formula  space group  system  method  remark  result
the gas-phase reaction Sc(MeCp)3 → Sc(cyclo[C(CH2)CHCHCHCH])(MeCp) + MeCpH  -  MeCpH: 1-methylcyclopentadiene  ωB97M(2)//PBE0-D3(BJ)  not checked against measurements  enthalpy of reaction at 298 K 206.8 kJ mol⁻¹
titanium trialuminide  I4/mmm, tetragonal  point defect Co_Ti, D022 structure  PBEsol + defect scattering theory  not checked against measurements; it's magnetic in only some functionals  Δρ0,avg/c in the dilute limit 46.5 μΩ cm per at.%
breaking of the Ge-O bond in a cluster model of SiGe oxide, Ge(OH)3-OSiH3, on reaction with NH3 in the aqueous phase  -  3 further explicit waters, etchant at 1 mol/L, associative path  PBE0-D3(BJ)/SMD//B3LYP-D4  this method missed its lab check  Gibbs free energy of activation ΔG‡ at 25 °C for the greatest climb from the reactants or any previously reached minimum 67.0 kJ mol⁻¹; log10 of the Eyring rate constant per bond (s⁻¹) at 25 °C and 1 M etchant 1.1
indium monophosphide  F-43m, cubic  under a constant hydrostatic tension of 2 GPa, in shear on (111) along [11-2], other stresses relaxed, stress and strain counted from the hydrostatic state  PBEsol  -  true stress in shear at 21% strain 3.63 GPa; true stress in shear at 24.5% strain 3.94 GPa; true stress in shear at 28% strain 4.18 GPa; true stress in shear at 31.5% strain 4.34 GPa; true stress in shear at 35% strain 4.37 GPa; true stress in shear at 38.5% strain 4.30 GPa
amorphous In-Ga-Zn-O (In:Ga:Zn = 1:2:1)  -  O atom (bonded to 2 In and 1 Ga; 3.92 Å from the defect) at interstitial H (charge +1; as a hydroxyl; nearest metals Ga at 2.4 Å, Zn at 2.7 Å, In at 2.7 Å, Ga at 2.8 Å and In at 3.0 Å)  r2SCAN  such values missed their lab check; a learned potential made the glass  ¹⁷O quadrupole coupling constant (C_Q) 5.14 MHz; ηQ 0.63
short-circuited Ru(0001)/Hf0.5Zr0.5O2(111)/Ru(0001) capacitor with a polar Pca2_1 film  -  6 cation planes thick, ordered alloy, hcp Ru strained to fit the film, abrupt single-domain model, polarization counted from cubic fluorite, polarized from bottom to top, with one O vacancy just under cation plane 2 from the bottom (by its place in the cubic fluorite), on a site that is fourfold in the bulk, one per 45 Å², neutral cell  RPBE on r2SCAN+rVV10 geometries  not checked against measurements  VFE (uncorrected, relative to O2 at 0 K) 5.09 eV
indium gallium zinc oxide  P2/m, monoclinic  point defect v_Ga, Ga and Zn ordered in rows, charge 0, spin 1/2, about C1 symmetry  HSE06  the state is in doubt  spin population summed over all Ga atoms 0.00 electrons; spin population summed over all In atoms 0.01 electrons; spin population summed over all O atoms 0.98 electrons; spin population summed over all Zn atoms 0.01 electrons
monoclinic hafnium dioxide  -  point defect B_Hf, charge -1, B relaxed off the site, like an interstitial beside a vacancy, no free-carrier scattering, averaged over directions  HSE06 (partly with r2SCAN force constants) + T-matrix and Boltzmann transport  the same calculation in r2SCAN missed its lab check on dopants that give free carriers; the defect's scattering is probably a little low; the host's anharmonic force constants fit less well than usual  defect concentration nd that lowers κL by 10% at 300 K 3e+19 cm^-3; defect concentration nd that lowers κL by 50% at 300 K 4.2e+20 cm^-3
dissociation of Ta(CH3)(NH2)Cl2* into Ta(CH3)(NH)Cl2* and H* on N-terminated ε-TaN(10-11)  -  -  RPBE//rev-vdW-DF2  this method puts whole depositions too far uphill  ΔrE for separately adsorbed species -1.46 eV
bromine-exchanged hydroxylated α-Al2O3(0001) (15.3 bridging OH nm⁻², 0.7 nm⁻² of them replaced by Br)  -  1.37 nm² cell  r2SCAN+rVV10  -  mean net atomic charge (Bader) of added Br with 1 Al neighbors -0.78 e; mean Br-Al bond length for added Br bonded to 1 Al 2.862 Å
Si-Si bond oxidation in an aqueous medium with HO2⁻ as the oxidant (silicon represented by a Si(OH)3-SiH3 cluster)  -  3 further explicit waters, etchant at 1 mol/L, multistep oxidation  DLPNO-CCSD(T)/CBS//B3LYP-D4 plus ωB97M-V/SMD solvation  this method missed its lab check; the change with temperature is unreliable  log10 of the Eyring rate constant per bond (s⁻¹) at 80 °C and 1 M etchant 8.6
aqueous [Ga(HO2)(OH)(H2O)4]⁺  -  octahedral, singlet, ligand bound by 1 O, protonated at O; ligand, in any protonation state: peroxide  ωB97M-V/SMD//B3LYP-D4 with no outer waters  -  IAO charge on Ga 1.33 e; HO2 ligand charge (IAO) -0.56 e; average H2O ligand charge (IAO) 0.20 e; IAO charge on the hydroxide ligand -0.56 e; max q_IAO(H) 0.444 e
amorphous In-Ga-Zn-O (In:Ga:Zn = 1:3:2)  -  Zn atom (neighbours O at 1.90, 1.91 and 2.00 Å; H at 1.85 Å; nearest metal Zn at 2.74 Å; 1.66 Å from the defect) at an O vacancy holding two H (charge +1; as one H on metal and a hydroxyl; the missing O was bonded to 2 Ga and 2 Zn; nearest metals Zn at 1.7 Å, Ga at 1.9 Å, Ga at 2.3 Å, Zn at 2.5 Å and Ga at 3.4 Å)  HSE06 on r2SCAN geometries  a learned potential made the glass; it may ionize in a larger cell; this form is never the stable one in HSE06  s-like net spin within the atom's PAW radius 0.032 electrons; p-electron spin moment of the atom within its PAW sphere 0.033 electrons; local d spin magnetization in the PAW sphere 0.011 electrons
copper dialuminide  I4/mcm, tetragonal  magnesium diffusing by the vacancy mechanism, on Al's site, paired with a vacancy of Al  r2SCAN  this method missed its lab check; an upper bound  diffusion activation energy at constant vacancy concentration 0.53 eV
clean (111) facet of Cu  -  NH3 adsorbed on a full inhibitor layer of acetic acid (bound by AcOH → C2H3O2* + ½ H2; 6.7 per nm²), 1.48 nm² cell  r2SCAN+rVV10  includes a rearrangement of the surface  closest N···Cu contact, N of the molecule to Cu of the surface 2.02 Å; closest H···O contact, H of the molecule to O of the surface 1.94 Å; net QTAIM (Bader) charge of the adsorbed species 0.16 e
zinc-blende SiC (3C, F-43m) with 3.12% In substitution on the C sublattice (1.5×10²¹ dopants/cm³)  -  periodic array of neutral dopants, at the undoped r2SCAN lattice, no spin-orbit coupling  TASK on r2SCAN geometries  not checked against measurements  magnetic moment per dopant atom 1 μ_B; magnetisation projected onto the In atom 0.28 μ_B; magnetic moment μNN on the neighbors of In 0.19 μ_B